Compound	Space group	Theory	Width of hyperbolic range [eV]	Mean interband ε2 from 800 to 2500 nm
Rh5Ir	P4/mmm, No. 123	r2SCAN	0.00	61
MgPtIn5	P4/mmm, No. 123	r2SCAN	0.00	72
ZrZnAl2	P4/mmm, No. 123	r2SCAN	0.00	11
ThPd	Pnma	r2SCAN	0.00	49
LaAg3Zn2	Cmcm, No. 63	r2SCAN	0.00	47
Ti6BBi2	P-62m, No. 189	r2SCAN	0.00	40
La8CoNiIr2	Cmmm	r2SCAN	0.00	31
LaGe3	Cmcm, No. 63	r2SCAN	0.00	36
Sr2Cu6P3	P-62m	r2SCAN	0.29	12
BaZn9Al2	I41/amd, No. 141	r2SCAN	0.00	66
Ca2MgNiGa6	P-3m1, No. 164	r2SCAN	0.00	39
CaIr6In6	Immm, No. 71	r2SCAN	0.00	37